Simulation summary

crystal; method; remark; result
CH2CH* dissociation into CH2* and CH* on Ir(211); rev-vdW-DF2; -; "C-C distance in the transition state (breaking bond) 1.98 Å; magnitude of the transition state's imaginary frequency (rigid slab) 385 cm-1; net Bader charge on the adsorbate in the transition state -0.33 e; zero-point correction to the forward barrier -0.09 eV"
the reaction CF2C(O)CC(CF3)O* → CC(CF3)O* + CF2CO* on Rh(211); rev-vdW-DF2; -; "C-C distance in the transition state (breaking bond) 1.98 Å; magnitude of the transition state's imaginary frequency (rigid slab) 296 cm-1; net Bader charge on the adsorbate in the transition state -1.17 e; zero-point correction to the forward barrier -0.06 eV"
C2* → 2 C* on the Al-terminated Al3Ti(110) surface; rev-vdW-DF2; the saddle has no imaginary mode on a rigid slab; "C-C distance in the transition state (breaking bond) 2.23 Å; net Bader charge on the adsorbate in the transition state -3.77 e; zero-point correction to the forward barrier -0.02 eV"
the reaction CH3CC* → CH3C* + C* on Ru(10-11); rev-vdW-DF2; -; "C-C distance in the transition state (breaking bond) 1.88 Å; magnitude of the transition state's imaginary frequency (rigid slab) 384 cm-1; net Bader charge on the adsorbate in the transition state -0.93 e; zero-point correction to the forward barrier -0.06 eV"